tetragonal (P42/nmc) ZrO2 with Y on 12.5% of the cation sites and compensating vacancies on 3.12% of the O sites, clamped to the polar phase's (111) plane at -2% biaxial strain, in its own lowest orientation, one quasi-random Zr28Y4O62 cell by r2SCAN+rVV10 (remark: this method missed its lab check) => energy relative to the antipolar Pbca film -47.3 meV per formula unit
amorphous In-Ga-Zn oxide (In:Ga:Zn = 2:3:1), H atom (of a hydroxyl; nearest O at 1.011 and 1.53 Å; its O has Ga at 1.88 Å (which has 4 O), Ga at 1.95 Å (5 O)) at interstitial H (charge +1; as a hydroxyl; nearest metals Ga at 2.3 Å, Ga at 2.5 Å, Ga at 2.5 Å, Ga at 2.9 Å and Zn at 3.0 Å) by LAK on r2SCAN geometries (remark: such values missed their lab check, which had only other elements; a learned potential made the glass; includes a lasting rearrangement of the glass) => ²H quadrupole coupling C_Q (eQV_zz/h) 0.163 MHz, quadrupolar asymmetry parameter η$_Q$ 0.16
Ti5Si3 (P63/mcm), In on Si's site by r2SCAN => magnetic moment on the In atom 0 μ_B, relaxation volume 9.9 Å3, closest In-Ti contact 2.67 angstrom, closest In-Si contact 2.99 angstrom
amorphous In-Ga-Zn oxide (In:Ga:Zn = 3:1:1), O atom (neighbours Ga at 1.97 Å (which has 5 O), In at 2.13 Å (6 O), In at 2.13 Å (6 O), In at 2.60 Å (5 O); 2.71 Å from the defect) at an O vacancy holding two H (charge 0; as two H on metals; the missing O was bonded to 4 In; nearest metals In at 2.1 Å, In at 2.2 Å, In at 2.4 Å, In at 2.6 Å and In at 3.8 Å) by HSE06 ΔSCF on r2SCAN geometries (remark: not checked against measurements; a learned potential made the glass; the structure isn't a minimum in HSE06) => O 1s chemical shift in binding energy, referenced to the average of all O sites in the defect-free film -0.42 eV
equiatomic iron-cobalt (Pm$\bar{3}$m, #221), under uniaxial tension along [111], all other stress components relaxed by PBEsol (remark: past the first instability in PBEsol) => lateral strain in the [1$\bar{1}$0] direction at 35% elongation -7.1 %
formation of [Fe(C$_2$H$_7$NO)(OH)(H$_2$O)$_2$]⁺(aq) from [Fe(C$_2$H$_7$NO)(H$_2$O)$_4$]²⁺(aq) with release of H⁺ and H$_2$O into solution, ligand, in any protonation state: ethanolamine by ωB97M-V/SMD//B3LYP-D4 with 12 explicit outer waters (remark: this method missed its lab check; the method's mean absolute error on like measurements is 1.6 log units) => −log K$_a$ at 25 °C 11.5, standard molar Gibbs energy of reaction at 25 °C 65.7 kJ mol⁻¹
MgO (Fm-3m), Ga on Mg's site next to Ti on Mg's site, in its lowest form at each charge by HSE06 (remark: the supercell may bias an open shell's anisotropy; not checked against measurements) => P$_{min}$ (q = +1, E$_F$ at VBM), lowest principal value of the elastic dipole tensor P$_{ij}$ (P > 0 for expansion) 2.4 eV, intermediate principal component of the defect elastic dipole in charge state +1, Fermi energy at the valence-band maximum, positive for a defect that expands the host 2.8 eV, largest principal elastic dipole component, q = +1, Fermi level referenced to and set at the VBM (positive sign for lattice dilation) 5.0 eV
amorphous ternary oxide containing indium and zinc in a mole ratio of 1 to 1, H atom (neighbours In at 1.76 Å (which has 3 O), Zn at 2.09 Å (4 O); nearest O at 2.40 and 2.58 Å) at an O vacancy with one H 2.7 Å away (charge 0; as H on metal; the missing O was bonded to 2 In and 1 Zn; the metals nearest to the vacant site are In at 1.7 Å, Zn at 2.1 Å, In at 2.2 Å, In at 3.1 Å and Zn at 3.7 Å) by LAK on r2SCAN geometries (remark: not checked against measurements; a learned potential made the glass; this form is never the stable one in HSE06) => one-third of the trace of the ¹H hyperfine tensor 226 MHz, ¹H HFCC (smallest-magnitude principal component) 224 MHz, intermediate-magnitude principal value of the ¹H hyperfine tensor 226 MHz, ¹H hyperfine coupling tensor principal component (largest in magnitude) 227 MHz
AlN(10$\bar{1}$0) slab with a single H adsorbed on every top-layer N and a single NH$_2$ on every top-layer Al, band of the symmetric N-H stretch of weakly hydrogen-bonded NH2 bonded to Al (2 modes per cell) at the reacting site after the step N-H* + N-Hf(NH2)3* → (N)2Hf(NH2)2* + NH3 (earlier: HfCl4 binds at N-H and loses Cl as HCl, then NH3 replaces the grafted group's Cl with NH2, releasing HCl (three times)), computational cell 0.9 nm² in area by PBEsol (remark: the product may have lower forms) => ⟨d⟩ of the stretching bonds 1.023 angstrom
3C-SiC (F-43m), interstitial N, 3C polytype, charge -1, C1 symmetry, local vibrational mode: the highest of 2 by r2SCAN => KE(defect N)/KE(mode) 0.66, kinetic energy fraction of the mode localized on a C neighbor at 1.43 Å from the defect N 0.26, kinetic energy fraction of the mode localized on a Si neighbor at 1.61 Å from the defect N 0.06, tilt of the defect N atom's oscillation direction away from ⟨111⟩ 2 degrees
CuAu (P4/mmm), (110) surface, L10 structure, 17.1 Å slab, with a stepped cut in a cell of 2.84 × 7.18 Å, for the Cu atom 2.45 Å below the outermost atom by r2SCAN => q$_{Bader}$ 0.34 e, closest Cu-Au contact 2.653 angstrom
an intermediate of the gas-phase ligand exchange MoCp2Cl2 + AlH3 → MoHCpCl2 + AlH2Cp, singlet, with both the old and the new bonds by r2SCAN-D4//ωB97X-D3(BJ) (remark: not checked against measurements) => H$_{rel}$ (298 K, separated reactants as zero) -22.2 kJ mol⁻¹
non-crystalline In–Ga–Zn oxide with [In]:[Ga]:[Zn] = 3:2:1, O atom (bonded to 2 In and 2 Ga; 2.73 Å from the defect) at an O vacancy holding two H (charge +2; as one H on metal and a hydroxyl; the missing O was bonded to 2 In, 1 Ga and 1 Zn; nearest metals Zn at 1.8 Å, Ga at 1.9 Å, In at 2.8 Å, In at 2.8 Å and In at 3.2 Å) by HSE06 on r2SCAN geometries (remark: such values missed their lab check; a learned potential made the glass) => ¹⁷O quadrupole coupling constant (C_Q) -2.61 MHz
non-crystalline In–Ga–Zn oxide with [In]:[Ga]:[Zn] = 1:2:1, O atom (bonded to 1 In and 2 Ga at 1.92 to 2.07 Å), sample 8, generated by quenching, no defect introduced by HSE06 on r2SCAN geometries (remark: such values missed their lab check; a learned potential made the glass) => ¹⁷O quadrupole coupling constant (C_Q) 5.53 MHz
single Rh adatom on monolayer WS$_2$ by transition-state theory on r2SCAN+rVV10 (remark: this method missed its lab check on barriers) => adatom hop rate per path along the easy diffusion direction at 25 °C 0.65 s⁻¹, adatom hop rate per path along the easy diffusion direction at 100 °C 260 s⁻¹, adatom hop rate per path along the easy diffusion direction at 250 °C 250000 s⁻¹, adatom hop rate per path along the easy diffusion direction at 400 °C 1.1e+07 s⁻¹
reaction of Ga(CH$_3$)F$_2$ with HF to form GaF$_3$ and CH$_4$ in the gas phase by ωB97X-D3(BJ) => distance between the newly bonded Ga and F atoms in the first product 1.73 angstrom, Mayer's bond order for the new gallium-fluorine bond in the first-listed product 1.06, Hirshfeld partial charge on the Ga atom of the first product 0.83 e, H–C internuclear separation for the new bond in the second-listed product 1.10 angstrom, MBO of the newly formed H–C bond in product 2 1.00
beta-silicon nitride, $\mathrm{O_{i}}$-$\mathrm{O_{i}}$ associate, net spin moment: 1 μB for charge -1, 0 μB for charge -2 by DD-r2SCAN => (-2/-1) CTL above the VBM 3.16 eV, (-2/-1) CTL below the CBM 3.79 eV
Zn_i in amorphous Ta$_{39}$Al$_{14}$N$_{47}$, relaxation started from the biggest holes in the network, averaged over sites by PBEsol on r2SCAN geometries (remark: not checked against measurements; a learned potential made the glass; the glass settled further at some sites) => solution energy referenced to bulk Zn 1.63 eV
c-boron nitride, $\mathrm{C_{B}}$ center, net spin moment: 1 μB for charge 0, 0 μB for charge -1 by r2SCAN (remark: one charge is never the lowest (negative U); such energies were too low in their lab check) => vertical defect-to-conduction-band transition energy, initial charge -1 3.53 eV, photon energy of vertical emission on hole capture at charge -1, if radiative 1.46 eV
gallium arsenide, $\mathrm{Co_{Ga}}$ center, charge -1, spin 3/2, about Td symmetry, nucleus: As with 4 Ga at 2.45 to 2.46 Å, 10.12 Å from the atom with the most spin, mean of 12 alike by HSE06 (remark: the isotropic part lacks core polarization; in a test radical the isotropic part was over 25% off the all-electron value) => ⁷⁵As principal hyperfine coupling constant of smallest magnitude 1.38 MHz, intermediate-magnitude principal value of the ⁷⁵As hyperfine tensor 1.38 MHz, ⁷⁵As hyperfine principal component A$_{zz}$ (largest in magnitude) 1.84 MHz
T-phase (P42/nmc) Hf$_{0.5}$Zr$_{0.5}$O$_2$ (110) film with 6 layers of metal ions and vacuum on both sides, orientation referred to a 3.6 Å × 3.6 Å × 5.2 Å cell, cation planes alternately Hf and Zr, peroxide formed by adding 2 O per 26 Å² to each face by r2SCAN+rVV10 (remark: not checked against measurements; only metastable; rough) => triplet–singlet energy difference (positive when the singlet is lower) 3.2 eV
HfO$_2$/SiO$_2$/Si(001), Si atom (bonded to 1 O at 1.66 Å and 2 Si at 2.31 to 2.32 Å; 0.0 Å from the defect's centre; 0.6 Å into the Si from the Si/SiO2 interface at the channel's upper face) at a Si dangling bond (backed by two Si and one O) (charge 0; spin moment 1 μB; 0.6 Å into the Si from the Si/SiO2 interface at the channel's upper face) in a stack by HSE06 (remark: one small model of the interface) => q_Si (IAO, ground state) 0.52 e
Si(100)-(2×1), with one OH and one H on each dimer, and every OH on the same side of the row, reaction O-H* + ZrCp(NMe2)3 → O-Zr(C5H5)(NMe2)2* + HNMe2 (first ligand exchange), 1.18 nm² cell by RPBE//r2SCAN+rVV10 (remark: r2SCAN+rVV10 missed its lab check on barriers; a barrierless path may exist; the saddle may be that of another motion) => E$_a$, measured from an intermediate 0.25 eV, transition-state energy relative to the separated reactants 0.59 eV, ΔE‡_rev, largest minimum-to-saddle increase 0.06 eV, effective activation barrier E$_{eff}$ (maximum height of any state above any preceding state, desorption included) 0.59 eV
HCOO adsorbed on the Ir(111) surface with 1.9 preadsorbed Cp ligands per nm², slab area 1.61 × 10⁻¹⁴ cm² per cell by RPBE//rev-vdW-DF2 (remark: the same calculation in rev-vdW-DF2 missed its lab check on clean surfaces; the layer has a lower arrangement that the search missed) => E$_{form}$ (ref. H$_2$O(g), CH$_4$(g), H$_2$(g)) 2.29 eV